- NaGa2PSe2 (I-4m2, #119): r²SCAN+rVV10 atomic volume 24.2 Å3/atom
- Ti2WRe (Fm-3m): r2SCAN K0 219 GPa